First-principles data

- Cu in place of one Ni atom 0.5 Å below the Ni/Si-terminated NiSi(111) surface, axes b < a < c: BEEF-vdW on rescaled rev-vdW-DF2 geometries (remark: the same calculation in rev-vdW-DF2 missed its lab check on pure metals) Cu_Ni defect formation energy (μ_Cu from solid Cu, μ_Ni from ferromagnetic bulk Ni) 0.72 eV, E_seg (vs. equivalent site 4.0 Å deep, negative when this site is preferred) -0.55 eV
- substitutional W at the Al site 5.5 Å below the Al-terminated γ-TiAl(110) surface, indices of the four-atom cell: RPBE on rescaled rev-vdW-DF2 geometries (remark: the same calculation in rev-vdW-DF2 missed its lab check on pure metals) W-for-Al substitution energy vs. solid tungsten and aluminum 0.89 eV
- N_Nb defect 1.2 Å beneath the Si-terminated (10-12) surface of NbSi2, N relaxes off the site: r²SCAN+rVV10 on rescaled rev-vdW-DF2 geometries (remark: the same calculation in rev-vdW-DF2 missed its lab check on pure metals) E_form(N_Nb) with respect to NH3(g) − 3/2 H2(g) and solid Nb 3.63 eV, E_seg (vs. equivalent site 4.1 Å deep, negative when this site is preferred) -1.76 eV
- one tantalum atom incorporated on the aluminum sublattice of CoAl at 4.1 Å below the Al/Co-terminated (110) face: rev-vdW-DF2 (remark: this method missed its lab check on pure metals) Ta-for-Al substitution energy vs. solid tantalum and aluminum 0.65 eV
- Si_Ir antisite 0.6 Å below the Si-terminated IrSi(011) surface, axes b < a < c, Si relaxes off the site: rev-vdW-DF2 (remark: this method missed its lab check on pure metals; metastable, as the impurity lies lower away from the site) Si-for-Ir substitution energy vs. solid silicon and iridium 0.67 eV
- I in place of one N atom 4.3 Å below the TiN(100) surface: BEEF-vdW on rescaled rev-vdW-DF2 geometries (remark: the same calculation in rev-vdW-DF2 missed its lab check on pure metals; run without spin, though it may be magnetic) substitution energy (I taken from gaseous HI minus ½ H2, N returned to gaseous NH3 minus 3/2 H2) 10.23 eV
- one tungsten atom incorporated on the cobalt sublattice of CoSi2 at 1.9 Å below the Co/Si-terminated (110) face: r²SCAN+rVV10 on rescaled rev-vdW-DF2 geometries (remark: the same calculation in rev-vdW-DF2 missed its lab check on pure metals) W_Co defect formation energy (μ_W from solid W, μ_Co from ferromagnetic bulk Co) 2.55 eV
- nickel substituting for a single rhodium atom 3.3 Å beneath the silicon-terminated (011) surface of RhSi in the MnP structure, axes b < a < c: r²SCAN+rVV10 on rescaled rev-vdW-DF2 geometries (remark: the same calculation in rev-vdW-DF2 missed its lab check on pure metals) substitution energy E_sub (Ni from FM bulk Ni, Rh to bulk Rh) 0.71 eV